Simulation summary

## amorphous In-Ga-Zn oxide (In:Ga:Zn = 2:2:1), O atom (bonded to 4 In at 2.13 to 2.34 Å), defect-free, quenched sample 7
r²SCAN with semicore states results
remark: such values missed their lab check; a learned potential made the glass
quadrupole coupling C_Q of ¹⁷O: -2.65 MHz

## amorphous InGaZnO4 (cooled at 270 K/ps), O atom (bonded to 2 In and 1 Zn; 3.91 Å from the defect) at interstitial H (charge -1; as a hydroxyl; nearest metals Zn at 2.4 Å, Zn at 2.5 Å, In at 2.7 Å, In at 2.8 Å and Ga at 3.2 Å)
LAK on r²SCAN geometries results
remark: such values missed their lab check; a learned potential made the glass; metals trap two of the electrons, and in HSE06 such forms are almost never as stable as charge +1
quadrupole coupling C_Q of ¹⁷O: 3.55 MHz

## amorphous In-Ga-Zn-O (In:Ga:Zn = 2:1:1), O atom (bonded to 3 In and 1 Ga at 2.00 to 2.26 Å), pristine, quenched model 6
r2SCAN results
remark: such values missed their lab check; a learned potential made the glass
quadrupole coupling C_Q of ¹⁷O: -1.49 MHz
field-gradient asymmetry η: 0.74

## amorphous In-Ga-Zn oxide (In:Ga:Zn = 3:1:1), O atom (bonded to 2 In and 1 Ga at 1.84 to 2.10 Å), defect-free, quenched sample 1
HSE06 on r²SCAN geometries results
remark: such values missed their lab check; a learned potential made the glass
quadrupole coupling C_Q of ¹⁷O: 5.78 MHz

## amorphous GaZnO_x (Ga/Zn = 5/1), O atom (bonded to 3 Ga; 2.54 Å from the defect) at an O vacancy holding one H (charge -1; as H on metal; the missing O was bonded to 2 Ga and 1 Zn; nearest metals Ga at 1.2 Å, Ga at 1.8 Å, Zn at 2.5 Å, Ga at 3.3 Å and Ga at 3.3 Å)
r2SCAN results
remark: such values missed their lab check; a learned potential made the glass; metals trap two of the electrons, and in HSE06 such forms are almost never as stable as charge +1
quadrupole coupling C_Q of ¹⁷O: 5.74 MHz
field-gradient asymmetry η: 0.41

## amorphous In-Ga-Zn-O (In:Ga:Zn = 3:1:2), O atom (bonded to 2 In and 1 Ga; 3.57 Å from the defect) at interstitial H (charge -1; as H on metal; nearest metals In at 1.7 Å, In at 3.1 Å, In at 3.3 Å, Ga at 3.6 Å and Zn at 3.7 Å)
LAK on r²SCAN geometries results
remark: such values missed their lab check; a learned potential made the glass; usually not the lowest form at this charge
quadrupole coupling C_Q of ¹⁷O: 5.64 MHz

## amorphous In-Ga-Zn-O (In:Ga:Zn = 1:1:2), O atom (bonded to 2 In and 2 Zn; 2.87 Å from the defect) at an O vacancy holding one H (charge +1; as H on metal; the missing O was bonded to 1 In, 1 Ga and 2 Zn; nearest metals Zn at 1.9 Å, Ga at 1.9 Å, In at 2.2 Å, Zn at 2.4 Å and In at 3.4 Å)
LAK on r²SCAN geometries results
remark: such values missed their lab check; a learned potential made the glass
quadrupole coupling C_Q of ¹⁷O: -2.37 MHz

## amorphous InZnO_x (In/Zn = 5/1), O atom (bonded to 2 In and 1 Zn; 2.62 Å from the defect) at interstitial H (charge -1; as a hydroxyl; nearest metals Zn at 2.5 Å, In at 2.6 Å, In at 2.8 Å, In at 2.9 Å and In at 2.9 Å)
LAK on r²SCAN geometries results
remark: such values missed their lab check; a learned potential made the glass; it may ionize in a larger cell; metals trap two of the electrons, and in HSE06 such forms are almost never as stable as charge +1; includes a lasting rearrangement of the glass; the sign means little, as η is near 1
quadrupole coupling C_Q of ¹⁷O: 2.24 MHz

## amorphous In-Ga-Zn-O (In:Ga:Zn = 5:1:3), O atom (bonded to 2 In and 2 Zn; 2.99 Å from the defect) at interstitial H (charge -1; as H on metal; nearest metals In at 1.8 Å, Ga at 2.0 Å, Ga at 2.6 Å, Zn at 2.8 Å and In at 3.4 Å)
LAK on r²SCAN geometries results
remark: such values missed their lab check; a learned potential made the glass; usually not the lowest form at this charge
quadrupole coupling C_Q of ¹⁷O: -2.49 MHz

## amorphous In2O3, O atom (bonded to 4 In; 3.48 Å from the defect) at interstitial H (charge -1; as a hydroxyl; nearest metals In at 2.3 Å, In at 2.6 Å, In at 2.7 Å, In at 2.8 Å and In at 3.0 Å)
LAK on r²SCAN geometries results
remark: such values missed their lab check; a learned potential made the glass; it may ionize in a larger cell; metals trap two of the electrons, and in HSE06 such forms are almost never as stable as charge +1; includes a lasting rearrangement of the glass
quadrupole coupling C_Q of ¹⁷O: -1.05 MHz

## amorphous In-Ga-Zn-O (In:Ga:Zn = 1:1:4), O atom (bonded to 1 Ga and 3 Zn; to 1 Ga and 2 Zn without the defect; 3.45 Å from the defect) at interstitial H (charge -1; as a hydroxyl; nearest metals In at 2.4 Å, Zn at 2.5 Å, In at 2.6 Å, Zn at 2.6 Å and Ga at 3.5 Å)
HSE06 on r²SCAN geometries results
remark: such values missed their lab check; a learned potential made the glass; it may ionize in a larger cell; metals trap two of the electrons, and in HSE06 such forms are almost never as stable as charge +1
quadrupole coupling C_Q of ¹⁷O: -2.60 MHz

## amorphous InGaO_x (In/Ga = 3/1), O atom (bonded to 3 In at 2.03 to 2.07 Å), pristine, quenched model 2
LAK on r²SCAN geometries results
remark: such values missed their lab check; a learned potential made the glass
quadrupole coupling C_Q of ¹⁷O: 4.92 MHz